Task: estimate the DFT-LDA result for a sheet of WMoSe4.
Answer: E_vac − E_CBM 3.9 eV

Task: estimate the WC result for a two-dimensional crystal of WSSe (remark: doubtful).
Answer: E_vac − E_CBM 4.0 eV

Q: What does DFT-LDA give for a two-dimensional crystal of Zr2S3Se?
A: The E_vac − E_CBM is 6.0 eV.

Q: What does WC give for a two-dimensional crystal of WSeTe?
A: The E_vac − E_CBM is 3.5 eV.